Calculated properties

[r2SCAN-L] Ga3PAsSb (space group P3m1, trigonal), P3m1 order with 8% unlike pairs: calculated energy band gap = 0.00 eV
[DFT (LDA)] Fe6GaTl (space group P4/mmm): calculated energy band gap = 0.00 eV
[DFT (LDA)] HgCoS2 (space group R-3m, rhombohedral): calculated energy band gap = 0.00 eV
[LMBJ] Ag3AuCd2O8 (space group P-1, triclinic): calculated energy band gap = 1.65 eV
[DFT-HSE06] TiPt2Al5 (space group I4/mmm, tetragonal), -2.4% uniaxial strain along [100]: calculated energy band gap = 0.00 eV
[HSE03+SOC] Pd5Ag2Se (space group I4mm, tetragonal), on the lattice of Pd5Ag2Te: calculated energy band gap = 0.00 eV
[DFT-HSE06] CrNb2CN2 (space group I4/mmm): calculated energy band gap = 0.00 eV
[v2-sregTM] ScHfPb (space group P4/nmm, tetragonal): calculated energy band gap = 0.00 eV
[SCAN] inverse Heusler Ti2FeGa, +2.4% uniaxial strain along [111]: calculated energy band gap = 0.00 eV
[vdW-DF2] Ag3Ni3Al (space group R3m): calculated energy band gap = 0.00 eV
[HSEsol] NbTe4 (niobium tetratelluride) (space group P4/mcc, tetragonal), +1.5% uniaxial strain along [001]: calculated energy band gap = 0.00 eV [lab value: unstrained NbTe4 (P4/mcc): band gap 0 eV (metallic, no gap)]
[DFT-HSE06] orthorhombic perovskite MgTiO3 (space group Pnma): calculated energy band gap = 3.96 eV [lab value: MgTiO3 (R-3): band gap 3.7 eV (298 K)]